Computed values

Within r2SCAN0, the Cs_Ba defect in BaCu2O2 (#141) (1 of 6 replaced) is found to have a computed widest gap near the Fermi level of 1.995 eV, a computed gap between filled and empty levels of 1.314 eV, a net spin moment of the cell of 1 μB and a largest spin moment on one atom of 0.223 μB.